First-principles data

We ran GGA-PBE on MoTiN<sub>2</sub> [P-3m1] (remark: doubtful) and found that its density of states N(E) averaged over approximately E<sub>F</sub> ± 0.2 eV is 0.283 states/eV per atom.